Computed values

When ZnCd2Te3 in P3m1 ((0001)-plane biaxial strain: +1%, cell clamped out of plane) is calculated with B3LYP, the calculated direct band gap is 1.672 eV.
When hafnium(IV) silicate in P63mc (same cell size and shape as TiSiO4) is calculated with DD-RSH-CAM, the calculated direct band gap is 9.602 eV.
When Sr3BaSbBr5 in Imm2 ((010)-plane biaxial strain: -2.4%, cell clamped out of plane) is calculated with DFT (PBEsol), the calculated direct band gap is 1.181 eV.
We ran r²SCAN0 on Ga2AsSb in P3m1 (at p = 6 GPa) and found that its calculated direct band gap is 1.148 eV. When GaAs0.5Sb0.5 (alloy, F-43m) at ambient pressure is measured, the band gap is 0.81 eV.
We ran HISS on SnHgCuNaSe4 in I-4 and found that its calculated direct band gap is 1.430 eV.
When BiSb3STe5 in R3m is calculated with HSE06 hybrid DFT, the calculated direct band gap is 0.603 eV and the hole eff. mass (directional harmonic avg.) is 0.302 m_0.
We ran r²SCAN0 on AgCuHgGeSe4 in I-4 and found that its calculated direct band gap is 1.176 eV.
When NbLi3Se2Te2 in Cmm2 is calculated with r2SCAN meta-GGA, the calculated direct band gap is 2.276 eV.